{"compound": "Cl diffusion along the coincidence interface of Mo(110) with Ti-terminated TiN(111)", "system": "matched at 14:13 surface cells, rotated by 0.8°, TiN strained by 0.2% and -2.7%", "method": "RPBE", "remark": "the same calculation in r2SCAN missed its lab check; an idealized interface", "migration barrier of the Cl interstitial or interstitialcy (along [-111]) [eV]": 2.05, "migration barrier of the Cl interstitial or interstitialcy (along [1-12]) [eV]": 2.05}